Simulation summary

Task: estimate the ωB97M-V//ωB97X-D3(BJ) result for gaseous GeF4(SMe2) (name: (dimethyl sulfide)tetrafluorogermanium).
Answer: contribution of germanium 4s atomic orbitals to the molecular orbital holding the excess electron in the dissociated anion 38 %, contribution of fluorine 2p atomic orbitals to the molecular orbital holding the excess electron in the dissociated anion 35 %, contribution of germanium 4p atomic orbitals to the molecular orbital holding the excess electron in the dissociated anion 20 %, fraction of the fragmented anion's excess-electron orbital lying outside the occupied free-atom shells 5 % and rms radius of the added electron's orbital after fragmentation of the anion 1.7 Å